DFT results

With ωB97X-D3(BJ), we obtain for gaseous CuO2⁺ (quintet, rearranged, cation of: copper dioxide) a shortest Cu–O interatomic distance of 2.272 Å and an O-Cu-O bond angle of 0 °.